First-principles data

Q: What does DFT-r2SCAN give for MnCo3 in P-6m2?
A: The main component Vzz of the EFG tensor at Mn is -2.63 ×10²¹ V/m², the Mn quadrupolar asymmetry parameter ηQ is 0.00, the unsigned quadrupole coupling constant (QCC) of Mn is 21.0 MHz and the highest Mn NQR frequency is 6.30 MHz.